Simulation summary

Calculations on inverse spinel MgGa2O4 [Imma, orthorhombic] with MACE-MPA-0+D3(BJ) (machine-learned potential) yield a formation energy of -2.38 eV/atom.